Relaxed structures from a DFT study of HfI4 adsorbed on Si-terminated HfSi(210) (axes b < c < a)

They can include metastable forms and reference structures, such as a clean host or a free molecule. Learned potentials proposed many of the starting structures, and made any amorphous part.

A slab (Hf25I4Si24), relaxed in rev-vdW-DF2 with the first 20 atoms held:
53
Lattice="11.48 0 0 -4.7718 9.3161 0 0 0 22.5" pbc="T T F"
Si 0.788 1.233 6
Si 4.815 4.577 6
Si -1.598 5.891 6
Si 2.429 9.235 6
Hf 9.566 1.217 6.156
Hf 3.223 2.393 6.156
Hf 7.18 5.875 6.156
Hf 0.837 7.051 6.156
Hf 6.514 2.595 6.669
Hf 0.172 3.771 6.669
Hf 4.129 7.253 6.669
Hf -2.214 8.428 6.669
Si 4.923 0.411 6.825
Si 8.95 3.754 6.825
Si 2.537 5.069 6.825
Si 6.564 8.412 6.825
Si 2.329 3.303 8.543
Si 7.395 4.618 8.543
Si -0.057 7.961 8.543
Si 5.009 9.276 8.543
Hf 4.694 4.607 8.746
Hf -1.634 5.761 8.735
Hf 0.742 1.111 8.766
Hf 2.294 9.273 8.771
Hf 4.028 1.371 9.207
Hf 9.184 2.481 9.248
Hf 1.648 6.022 9.178
Hf 6.8 7.144 9.233
Si 6.463 2.525 9.399
Si 0.079 3.761 9.383
Si 4.088 7.171 9.385
Si -2.306 8.43 9.36
Hf 2.262 3.291 11.152
Hf 7.397 4.517 11.194
Si -2.549 6.69 11.213
Hf -0.191 8.012 11.244
Hf 4.994 9.177 11.188
Si -0.132 2.051 11.343
Si 4.979 3.388 11.339
Si 2.539 7.989 11.256
Hf 1.646 0.067 11.709
Hf 6.744 1.218 11.789
Hf -0.806 4.717 11.769
Si 1.61 5.802 11.794
Hf 4.328 5.959 11.802
Si 4.006 1.324 11.971
Si 6.709 7.184 12.043
Si 9.071 2.527 12.053
Hf 1.447 7.331 13.849
I -1.42 8.307 14.155
I 6.915 0.676 14.707
I 0.014 4.893 14.703
I 3.977 6.263 14.739

A slab (Hf25I4Si24), relaxed in rev-vdW-DF2 with the first 20 atoms held:
53
Lattice="11.48 0 0 -4.7718 9.3161 0 0 0 22.5" pbc="T T F"
Si 0.788 1.233 6
Si 4.815 4.577 6
Si -1.598 5.891 6
Si 2.429 9.235 6
Hf 9.566 1.217 6.156
Hf 3.223 2.393 6.156
Hf 7.18 5.875 6.156
Hf 0.837 7.051 6.156
Hf 6.514 2.595 6.669
Hf 0.172 3.771 6.669
Hf 4.129 7.253 6.669
Hf -2.214 8.428 6.669
Si 4.923 0.411 6.825
Si 8.95 3.754 6.825
Si 2.537 5.069 6.825
Si 6.564 8.412 6.825
Si 2.329 3.303 8.543
Si 7.395 4.618 8.543
Si -0.057 7.961 8.543
Si 5.009 9.276 8.543
Hf 0.741 1.107 8.74
Hf 4.686 4.628 8.743
Hf 2.308 9.253 8.735
Hf -1.658 5.767 8.761
Hf 4.04 1.337 9.202
Hf 9.196 2.479 9.22
Hf 1.636 5.998 9.22
Hf 6.785 7.145 9.235
Si 0.075 3.77 9.348
Si 6.483 2.505 9.361
Si 4.058 7.181 9.387
Si -2.321 8.43 9.372
Si 4.926 3.329 11.119
Hf -0.148 7.96 11.165
Hf 4.982 9.19 11.176
Si -0.161 2.078 11.252
Hf 2.235 3.334 11.264
Si -2.567 6.751 11.328
Si 2.554 7.963 11.322
Hf 7.327 4.5 11.362
Hf -0.83 4.739 11.632
Hf 1.581 0.103 11.704
Hf 6.732 1.218 11.704
Hf 4.321 5.864 11.716
Si 4.043 1.169 11.918
Si 9.089 2.471 11.996
Si 1.528 5.872 12.01
Si 6.636 7.25 12.016
Hf 5.032 3.25 13.715
I 2.169 2.432 14.248
I 7.563 4.585 14.406
I 4.033 5.802 14.642
I 6.446 0.934 14.66

A slab (Hf25I4Si24), relaxed in rev-vdW-DF2 with the first 20 atoms held:
53
Lattice="11.48 0 0 -4.7718 9.3161 0 0 0 22.5" pbc="T T F"
Si 0.788 1.233 6
Si 4.815 4.577 6
Si -1.598 5.891 6
Si 2.429 9.235 6
Hf 9.566 1.217 6.156
Hf 3.223 2.393 6.156
Hf 7.18 5.875 6.156
Hf 0.837 7.051 6.156
Hf 6.514 2.595 6.669
Hf 0.172 3.771 6.669
Hf 4.129 7.253 6.669
Hf -2.214 8.428 6.669
Si 4.923 0.411 6.825
Si 8.95 3.754 6.825
Si 2.537 5.069 6.825
Si 6.564 8.412 6.825
Si 2.329 3.303 8.543
Si 7.395 4.618 8.543
Si -0.057 7.961 8.543
Si 5.009 9.276 8.543
Hf 0.752 1.103 8.735
Hf 2.309 9.265 8.746
Hf 4.679 4.615 8.771
Hf -1.644 5.769 8.767
Hf 4.034 1.364 9.177
Hf 9.186 2.486 9.233
Hf 1.642 6.028 9.207
Hf 6.798 7.139 9.248
Si 6.474 2.513 9.385
Si 0.08 3.772 9.36
Si 4.077 7.183 9.399
Si -2.307 8.419 9.383
Si -0.162 2.032 11.214
Hf 2.195 3.354 11.243
Hf 7.38 4.519 11.188
Hf -0.124 7.949 11.152
Hf 5.011 9.176 11.193
Si 4.925 3.332 11.256
Si -2.518 6.709 11.343
Si 2.593 8.047 11.339
Hf -0.74 4.726 11.709
Hf 1.581 0.059 11.77
Si 3.996 1.145 11.794
Hf 6.714 1.302 11.802
Hf 4.357 5.877 11.788
Si 9.095 2.526 12.043
Si 1.62 5.983 11.971
Si 6.685 7.186 12.053
Hf 3.83 2.676 13.847
I 0.958 3.653 14.152
I 2.393 0.24 14.701
I 6.361 1.611 14.739
I 4.523 5.337 14.708

A slab (Hf25I4Si24), relaxed in rev-vdW-DF2 with the first 20 atoms held:
53
Lattice="11.48 0 0 -4.7718 9.3161 0 0 0 22.5" pbc="T T F"
Si 0.788 1.233 6
Si 4.815 4.577 6
Si -1.598 5.891 6
Si 2.429 9.235 6
Hf 9.566 1.217 6.156
Hf 3.223 2.393 6.156
Hf 7.18 5.875 6.156
Hf 0.837 7.051 6.156
Hf 6.514 2.595 6.669
Hf 0.172 3.771 6.669
Hf 4.129 7.253 6.669
Hf -2.214 8.428 6.669
Si 4.923 0.411 6.825
Si 8.95 3.754 6.825
Si 2.537 5.069 6.825
Si 6.564 8.412 6.825
Si 2.329 3.303 8.543
Si 7.395 4.618 8.543
Si -0.057 7.961 8.543
Si 5.009 9.276 8.543
Hf 0.752 1.103 8.735
Hf 2.308 9.265 8.746
Hf 4.679 4.614 8.771
Hf -1.644 5.769 8.766
Hf 4.034 1.364 9.177
Hf 9.186 2.486 9.233
Hf 1.642 6.028 9.207
Hf 6.798 7.139 9.248
Si 6.474 2.513 9.385
Si 0.08 3.772 9.36
Si 4.077 7.183 9.399
Si -2.307 8.419 9.383
Si -0.163 2.031 11.213
Hf 2.196 3.353 11.243
Hf 7.38 4.518 11.188
Hf -0.124 7.948 11.152
Hf 5.011 9.175 11.193
Si 4.924 3.331 11.256
Si -2.518 6.708 11.342
Si 2.593 8.045 11.339
Hf -0.74 4.725 11.708
Hf 1.581 0.058 11.771
Si 3.996 1.143 11.793
Hf 6.714 1.301 11.801
Hf 4.357 5.876 11.788
Si 9.095 2.525 12.042
Si 1.62 5.981 11.972
Si 6.684 7.185 12.053
Hf 3.83 2.67 13.848
I 0.964 3.642 14.152
I 2.404 0.23 14.704
I 6.365 1.608 14.738
I 4.521 5.332 14.707
